DFT results

| formula | space group | case | theory | remark | result |
|---|---|---|---|---|---|
| TiTaZnC | - | (11-20) film, approximately 9 Å thick, indexed in the unit cell of the ordered structure | PBEsol | - | work function Φ 3.30 eV |
| trigonal KCaSbI6(11-20) slab | P312 | 3.9-Å-thick slab | r²SCAN | - | ionization energy 6.34 eV |
| tetragonal BaIr2GaSn(100) slab | P4/nmm | 4.4-Å-thick slab | r2SCAN+SOC | doubtful: it includes the strain energy of another functional's geometry | γ_surf 0.78 J/m² |
| monoclinic Cd2Hg2STe3(010) slab | Cm | 11.2-Å-thick slab | HISS | - | computed minimum direct band gap 1.671 eV |
| tetragonal CaY2Au3(110) slab | P4/mmm | 10.1-Å-thick slab | r²SCAN | - | work function Φ 3.18 eV |
| tetragonal Rh5NiS8 | I-4m2 | neutral point defect v_Rh (4-fold site), 28-site supercell | HSE06 | - | electronic DOS in a window of about ±0.4 eV centered on the Fermi energy 0.466 states/eV per atom |
| triclinic BaZnP2O7 (barium zinc pyrophosphate) | P-1 | point defect Lu_Ba, substituted fraction x = 1/4 | r²SCAN | - | substitution energy 2.63 eV |
| Mg6InBi5 | P-1 | (010) surface, 13.1 Å film | vdW-DF-cx | doubtful: it includes the strain energy of another functional's geometry | γ_surf 0.55 J/m² |
| monoclinic Au (gold) | C2/m | point defect Pd_Au (site 2 of 2), substituted fraction x = 1/27 | HSE06 | doubtful: it includes the strain energy of another functional's geometry | substitution energy -0.47 eV |
| Cd5ZnS3Se3 | R3 | neutral Cd vacancy (site 1 of 3), 24-atom cell, from the pure elements | MS1 | doubtful: it includes the strain energy of another functional's geometry | E_f 3.37 eV |
| monoclinic ZrTi2SnS8 | P2/m | neutral point defect Sn_i, 24-atom simulation cell, with respect to the elemental phases | HSE06+D3(BJ) | doubtful: it includes the strain energy of another functional's geometry | E_f 0.42 eV |
| monoclinic MgCu2SiSSe3 | Cm | - | PBEsol | - | formation energy from the elements -0.58 eV per atom |
| Ba2Pt3 | - | (110) film, about 7 Å thick, with nickel in place of the outermost platinum | rev-vdW-DF2 | - | work function Φ 2.96 eV |
| tetragonal NiIn2Te4 | I-4 | point defect Cu_Ni, substituted fraction x = 1/5 | r²SCAN | - | length of lattice vector a 6.056 Å; cell parameter along the c axis 12.31 Å; ⟨d_NN⟩ (dopant site, 4-fold coordination) 2.574 Å; relative change in volume per atom 0.484 % |
| cinnabar CdTe | P3121 | Ru substituting for Cd, 1 in 12 | r²SCAN | - | total magnetic moment per cell 2 Bohr magnetons; maximum local spin moment 1.549 Bohr magnetons |
| Bi2Sb2Se3Te3 | - | S substituting for Se (3-fold site) in a sheet, 1 in 6 | PBEsol+D3 | doubtful | ionization energy 5.49 eV |